Simulation summary

Formula, Space group, System, Functional, Remark, Result
orthorhombic Si2CN4, Aea2, Ru in an interstitial position, r²SCAN with HSE06 band edges, a lower state may be missing; less sure for a partly filled d or f shell; an unsure finite-size correction; the host's gap may be too narrow, transition level above valence band (+2/+1) 1.57 eV; transition level below conduction band (+2/+1) 4.20 eV
P_In near the interface of pseudomorphic In0.5Ga0.5As on InP(001), -, "depth 6.8 Å in InP from interface 1, 4 P nearest neighbours", HSE06 hybrid DFT, one site in one model; this method missed its lab check, effective correlation energy U (charge +1) 0.12 eV; effective correlation energy U (charge 0) 0.68 eV